First-principles data

[RPBE//rev-vdW-DF2] reaction Ru(acac)2(CO)2* → Ru(CH3C(O)CHC(CH2)O)(acac)(CO)2* + H* on Ru(0001) precovered with 15.7 Si per nm², 1.59 nm² cell, acac: acetylacetonate (remark: this method puts whole depositions too far uphill; an adsorbed state may be short-lived; the search may have missed a lower arrangement of the layer): energy of reaction with all species adsorbed separately = -0.75 eV
[DFT (PBEsol)] dinickel silicide [Pnma], randomly located oxygen interstitial defects (O_i), defect-to-lattice-site ratio 3.1:100: atomic RMSD from ideal lattice sites = 0.13 Å, largest principal strain against the perfect crystal at equal volume (in any cell, uncertain by up to 2 points) = 1.4 %, mean number of silicon neighbours around an interstitial = 2, mean number of nickel neighbours around an interstitial = 3.3
[r2SCAN+rVV10] a free-standing (01-12) film of 8 cation layers cut from α (corundum, R-3c) Ga2O3, indexed on a 5.0 × 5.0 × 13.4 Å cell, bare (remark: not checked against measurements; the k-mesh can miss a band edge): ionisation energy (mean of both faces) = 6.97 eV, average electron affinity (EA) of the top and bottom surfaces = 4.03 eV, computed E_g (counting any surface states) = 2.9 eV
[PBEsol at r2SCAN's lattice] monoclinic HfO2 [P21/c], N on O's site next to N on O's site, charge +3, at a 3-fold site of O, C1 symmetry: length of the defect's N-N bond = 1.186 Å
[LAK on r2SCAN geometries] low-density amorphous InGaZnO4 (5.53 g/cm³), O atom (bonded to 2 In and 1 Zn at 1.96 to 2.04 Å), quenched structure 1, no defects (remark: such values missed their lab check; a learned potential made the glass): nuclear quadrupole coupling constant C_Q of ¹⁷O = 4.24 MHz
[rev-vdW-DF2] MoI4 adsorbed on the (110) facet of Mo5Si3 with Si as the terminating layer (remark: this method missed its lab check; some starts fell apart, so it may be short-lived): binding energy to the surface (negative if bound) = -3.69 eV, formation energy relative to Mo(s), HI(g) and H2(g) = -4.63 eV
[r2SCAN+rVV10] regular Zn-O bond near the a-Al2O3/a-InGaZn4O7 interface, 0.1 Å into the amorphous InGaZn4O7 from interface 2, total charge 0, reaction: Zn-O + H2O → Zn-OH + H-O (remark: one path at one site in one model; the bonds that change differ from those named; an end point may not be fully relaxed; more than one step, with one saddle converged; not checked against measurements): barrier for the forward reaction = 1.30 eV
[transition-state theory on HSE06-D3(BJ)//r2SCAN+rVV10] otherwise H-covered Si(001)-2×1, reaction GeH3* + H* → GeH2* + H2(g) (elimination from an adsorbed fragment; the group's H leaves with the other site's H) at neighbouring atoms of two dimers in one row (Si-GeH3 and Si-H), 2.36 nm² cell (remark: not checked against measurements): log10 of the rate coefficient for crossing the barrier, in s⁻¹, at 400 °C = -7.7, log10 of the rate coefficient for crossing the barrier, in s⁻¹, at 600 °C = -2.9, log10 of the rate coefficient for crossing the barrier, in s⁻¹, at 800 °C = 0.1, log10 of the rate coefficient for crossing the barrier, in s⁻¹, at 1000 °C = 2.2
[transition-state theory on optB88-vdW//r2SCAN+rVV10] amorphous SiO2 with 4.1 OH per nm², reaction OH* + CF3COOH → O2CCF3* + H2O, 1.45 nm² cell, gas at 10 Pa (remark: r2SCAN+rVV10 missed its lab check on sticking probabilities; one patch of a glass that a learned potential made; the slab has a lower form): base-10 logarithm of the per-site net rate in s⁻¹ at 150 °C, assuming no competing reactions = -3.1, base-10 logarithm of the per-site net rate in s⁻¹ at 250 °C, assuming no competing reactions = -2.9, base-10 logarithm of the per-site net rate in s⁻¹ at 350 °C, assuming no competing reactions = -2.8, base-10 logarithm of the per-site net rate in s⁻¹ at 450 °C, assuming no competing reactions = -2.7
[HSE06 on r2SCAN+rVV10 geometries] monoclinic P21/c phase of ZrO2 with 6.25 cat.% Al, a compensating O-vacancy site fraction of 1.56% and an uncompensated one of 1.56%, fully relaxed Zr30Al2O62 supercell, one special quasi-random structure (remark: not checked against measurements): computed E_g (counting any defect levels) = 1.8 eV
[HSE06 hybrid DFT] VRh [P4/mmm], r2SCAN structure (remark: the lattice has imaginary phonons at 295 K in one or more functionals): average carrier speed at the Fermi level = 6.52 ×10⁵ m/s
[PBEsol on r2SCAN geometries] molybdenum phosphide [P-6m2], Co(P) (remark: not checked against measurements): heat of solution of cobalt (references: bulk Co and bulk P) = 3.23 eV
[r2SCAN + Boltzmann transport with a constant mean free path] B2 LaZn, r²SCAN geometry (remark: this method missed its lab check; the lattice has imaginary phonons at 295 K in one or more functionals; the bands' parts of the mean Hall coefficient nearly cancel, so unequal scattering could change even its sign): Hall carrier concentration n_H at 295 K (from the magnitude of the mean R_H) = 6.16 ×10²² cm⁻³, μ_H(295 K) per nm of mean free path = 0.840 cm²/(V s)
[DFT-LDA] rutile cell of 8 TiO2 formula units with 2 Ti replaced with Al and 1 O atom removed, P1 configuration, lowest in energy of those found, (101) film with in-plane lattice 50% of the way from unstrained to RuO2-matched, ideal rutile setting (remark: the same calculation in r2SCAN+rVV10 missed its lab check; r2SCAN+rVV10 missed a lab check of how strain shifts anatase's soft mode; undoped rutile TiO2 comes out much too soft): wavenumber of the soft transverse optical phonon polarised along a = 271 cm^-1, soft-mode frequency ω_s in the b direction = 271 cm^-1, soft-mode frequency along the c axis = 123 cm^-1, fraction of the a-axis ionic permittivity due to the soft mode = 0.10, ratio of the soft-mode dielectric strength to the ionic permittivity along b = 0.11, soft-mode fraction of the ionic dielectric constant along c = 0.11
[r2SCAN meta-GGA] gallium(III) arsenide [F-43m], missing arsenic atom at the gallium-terminated core of the 30° Shockley partial, Burgers vector 1/6⟨112⟩, line along ⟨110⟩, glide plane (111), core structure: glide set, with its core atoms paired along the line, one defect per 16.0 Å of line (remark: not checked against measurements): bulk defect level (+1/-1) above E_v = 0.57 eV, bulk defect level (-1/-3) above E_v = 0.81 eV
[optB88-vdW//rev-vdW-DF2] surface step CoH(PF3)4* + H* → Co(PF3)4* + H2* on the Co/Si-terminated (100) face of CoSi (remark: the same calculation in rev-vdW-DF2 missed its lab check): E_TS − E_IS, with the reactants adsorbed separately as the initial state = 0.33 eV
[ωB97M-V//PBE0-D3(BJ)] the gas-phase reaction MoOCl4 + H2O → MoOCl3(OH) + HCl (remark: not checked against measurements; the barrier from the reactants' complex may be much higher): single-step enthalpy barrier at 298 K from separated reactants = 24.9 kJ/mol, ΔG^‡ at 298 K, 1 bar for one step, referenced to isolated reactants = 68 kJ/mol, ΔG^‡ at 500 K, 1 bar for one step, referenced to isolated reactants = 98 kJ/mol, ΔG^‡ at 700 K, 1 bar for one step, referenced to isolated reactants = 127 kJ/mol
[RPBE on rescaled r2SCAN cells] Ru80P20 (amorphous), spin-unpolarized (remark: not checked against measurements; a learned potential made the glass): mass density = 10.31 g cm⁻³
[DFT-LDA] perovskite SrHfO3 with 2 Ta substituting for Hf and 1 Sr vacancy per 8 formula units, lowest-energy config. found, stress = 0, SG P1, pseudocubic a ≤ b ≤ c, single domain, 0 K, const. strain (remark: the same calculation in r2SCAN+rVV10 missed its lab check; the cell is polar, so this may be a frozen ferroelectric's response): minimum eigenvalue of the total (electronic + ionic) dielectric tensor = 30.0, intermediate principal value of the static permittivity tensor = 34.3, largest eigenvalue of the static dielectric tensor = 37.2
[optB86b-vdW] parallel bilayer of CdI2-type CaCl2 on InSe in AbbA AbC stacking, stacking sequence read from the bottom up, capital letters denote anions, lattice-matched by strain (remark: not checked against measurements): change in electrostatic potential from the bottom vacuum to the top vacuum = 79.3 mV
[r2SCAN-D4//ωB97X-D3(BJ)] gas-phase ion-pair formation e⁻ + TiCl4(OMe2) → TiCl4⁻ + Me2O⁺ + e⁻ (remark: not checked against measurements): thermodynamic energy threshold E_thr at 0 K = 7.40 eV
[HSE06-D3(BJ) on r2SCAN+rVV10 geometries] atomic Kr (one atom) on free-standing graphene with a single-ring hexavacancy lined by 6 O atoms in place of its rim carbons (remark: r2SCAN+rVV10 missed its lab check on the few such cases measured): ΔE_ads in the physisorption well (negative when bound) = -0.153 eV
[rev-vdW-DF2//r2SCAN+rVV10] W(110) (clean surface), reaction Ru(tmm)(CO)3 → C7H5O3Ru* + H* (by C-H scission; Ru(tmm)(CO)3 = tricarbonyl(trimethylenemethane)ruthenium) at a full inhibitor layer of acetic acid (bound by AcOH → C2H3O2* + ½ H2; 7.4 per nm²), 1.48 nm² supercell (remark: not checked against measurements; from a constrained structure, not a true saddle; the inhibitors move aside, over an unknown barrier): E_TS − E(separated reactants) = 5.08 eV, ΔE‡ (from the adsorbed state) = 5.39 eV, change in transition-state energy due to the inhibitor (inhibited − uninhibited, most favorable site on each) = 10.08 eV
[DD-r2SCAN] HZO [Pc], W(Hf), net magnetization 1 μB (q = +1), 2 μB (q = 0): ΔQ (+1/0) = 1.58 amu^½ Å, largest atom displacement on changing charge state, +1/0 = 0.11 Å